[RPBE//rev-vdW-DF2] bond scission of adsorbed CH3O that gives HCHO* and H* on ruthenium (0001) (remark: not checked against measurements): reaction energy (each species adsorbed separately) = 0.13 eV
[rev-vdW-DF2] HCOOH + O → HCOO + OH reaction with all species adsorbed on Mo(321) (remark: not checked against measurements): reaction energy (each species adsorbed separately) = -0.62 eV
[optB88-vdW//r²SCAN+rVV10] a-SiO2 (4.1 OH/nm²), reaction O-H* + HfCpCl3 → O-HfCl3* + CpH (HfCpCl3 = trichloro(cyclopentadienyl)hafnium) at a full inhibitor layer of bis(dimethylamino)dimethylsilane (bound by SiMe2(NMe2)2 + H* → SiC4H12N* + C2H7N; 2.1 per nm²), 1.45 nm² cell (remark: not checked against measurements; one patch of a glass that a learned potential made; the slab has a lower form): reaction energy (from the separated reactants to the adsorbed products) = -0.03 eV